Computed values

crystal  symmetry  method  mean atomic volume [Å³ per atom]
trigonal CsHgBiF6  P312  PET-MAD-S 1.6 (machine-learned potential)  23